| Compound | Space group | Case | Method | Remark | Total energy with respect to the P$\bar{4}$m2 configuration with 100% unlike-atom pairs [meV per atom] |
|---|---|---|---|---|---|
| tetragonal Ti$_2$Ru$_2$CoCuAl$_2$ | P$\bar{4}$m2 | ordered, space group P$\bar{4}$m2, 67% unlike pairs | HSE | doubtful: it includes the strain energy of another functional's geometry | -23.74 |
| Ti2FeIr2CuGa2 | I-4 | - | optPBE-vdW | doubtful: it includes the strain energy of another functional's geometry | 29.91 |
| tetragonal TiMnFe$_2$Ir$_2$Al$_2$ | I$\bar{4}$ | - | rMS-RPBEl | doubtful: it includes the strain energy of another functional's geometry | 48.70 |